Computed values

1. SrWAs3 (space group C2/m): rMS-RPBEl (remark: doubtful: it includes the strain energy of another functional's geometry) energy of formation -0.18 eV per atom
2. AuBa2N (space group R-3m): HSE06 (remark: doubtful: it includes the strain energy of another functional's geometry) energy of formation -0.54 eV per atom
3. TlAlPAs (space group I41md): MS2 (remark: doubtful: it includes the strain energy of another functional's geometry) energy of formation 0.00 eV per atom
4. Al4ZnAs4Se (space group R3m): MACE-MPA-0 (machine-learned potential) energy of formation -0.53 eV per atom
5. LaSiNbO6 (space group P-31c): MS2 (remark: doubtful: it includes the strain energy of another functional's geometry) energy of formation -2.96 eV per atom
6. RbRuO3 (space group R-3m): LDA (remark: doubtful: it includes the strain energy of another functional's geometry) energy of formation -1.59 eV per atom
7. Ti5Ga3 (space group Cmmm): PBEsol energy of formation -0.43 eV per atom
8. AlInS2 (space group R-3m): SevenNet-0 (machine-learned potential) energy of formation -0.75 eV per atom
9. NiIr7 (space group Fm-3m): HSE06 (remark: doubtful: it includes the strain energy of another functional's geometry) energy of formation -0.03 eV per atom
10. Cs2NaZnF6 (space group Fm-3m): r²SCAN energy of formation -2.62 eV per atom
11. AlPt6Zr (space group P4/mmm): r2SCAN+SOC energy of formation -0.90 eV per atom
12. HfSn3S3Se5 (space group P3m1): MACE-MPA-0 (machine-learned potential) (remark: doubtful: it includes the strain energy of another functional's geometry) energy of formation -0.62 eV per atom
13. Al4Zr2Y (space group I4/mmm): r²SCAN energy of formation -0.48 eV per atom
14. MoTi4HfSi4 (space group P4/m): PBEsol energy of formation -0.80 eV per atom
15. Cu2TiIn3O6 (space group C2/m): HSE06 (remark: doubtful) energy of formation -1.28 eV per atom
16. InPt3Mg4 (space group P4/mmm): vdW-DF-cx (remark: doubtful: it includes the strain energy of another functional's geometry) energy of formation -0.64 eV per atom
17. Ag4Ga4S6TeSe (space group P1): MS0 (remark: doubtful: it includes the strain energy of another functional's geometry) energy of formation -0.46 eV per atom
18. BaAg4Se3 (space group Cmcm): optPBE-vdW (remark: doubtful: it includes the strain energy of another functional's geometry) energy of formation -0.59 eV per atom
19. ScFeBC (space group P4/nmm): MACE-MPA-0 (machine-learned potential) energy of formation -0.44 eV per atom
20. IrFeZr2 (space group P4/mmm): MACE-MPA-0 (machine-learned potential) energy of formation -0.52 eV per atom
21. SnAl4SiS2 (space group I-4): mBEEF energy of formation -0.39 eV per atom
22. SnAu2SrBa (space group Imm2), ordered Imm2 structure with 47% unlike-atom pairs: PBEsol energy of formation -0.73 eV per atom
23. NbTa7C4 (space group Pm): PBEsol energy of formation -0.65 eV per atom
24. NiMg4STe4 (space group I-4): PBEsol energy of formation -0.66 eV per atom
25. V3As2 (space group P4/m): r²SCAN (remark: doubtful) energy of formation -0.60 eV per atom
26. HfCaN2 (space group Imma), P-1 configuration: LDA (remark: doubtful: it includes the strain energy of another functional's geometry) energy of formation -2.11 eV per atom
27. HgSn2BeSe4 (space group P2/m): PBEsol energy of formation -0.25 eV per atom
28. Hf5C4As (space group Immm): PBEsol energy of formation -0.85 eV per atom
29. Mo2TiHfSi8 (space group P2): r²SCAN energy of formation -0.41 eV per atom
30. ZnSrF4 (space group Cmcm): PBEsol energy of formation -3.07 eV per atom
31. Sn3Y2Si2 (space group C2/m): PET-OMat-S (machine-learned potential) energy of formation -0.40 eV per atom
32. AuCs2As (space group Cmcm): SevenNet-0 (machine-learned potential) energy of formation -0.53 eV per atom